Computed values

Crystal	Space group	Method	Result
BaSrSb	P4/nmm	PET-OMat-S (machine-learned potential)	lowest optical phonon at the zone centre (negative if imaginary) 50.20 cm⁻¹
Sc2CuAl3	R-3m	HSE03+SOC	calculated band gap 0.00 eV